* Ni10SnSiSe4 [Cmmm]: r²SCAN+rVV10 volumetric mass density 7.449 g/cm3, nearest-neighbor distance averaged over all atoms 2.368 Å, length of lattice vector a 5.123 Å, cell parameter along the b axis 17.83 Å, c 5.123 Å, mean interatomic distance between tin and its 12 nearest neighbouring atoms 2.561 Å
* tetragonal CaMgAg$_{5}$ [No. 119], (100) face, 3.5 Å thin film: r²SCAN (remark: doubtful) electronic density of states near the Fermi level (within about 0.2 eV) 0.330 states/eV per atom
* trigonal Rb$_{2}$PuCl$_{6}$ [No. 164]: PBEsol largest atomic spin magnetic moment 3.948 μ_B
* tetragonal HfV$_{2}$Ga$_{4}$ [No. 139], neutral antisite vanadium on the hafnium sublattice, relative to the pure elements, supercell of 28 atoms: HSE06 (remark: doubtful: it includes the strain energy of another functional's geometry) ΔE$_{f}$ 0.71 eV